In the lab, NbN (phase not stated) shows a work function of 3.92 eV. DFT-LDA gives the (10-10) surface of delta′-NbN in P63/mmc (5.1 Å film) a vacuum work function of 3.82 eV.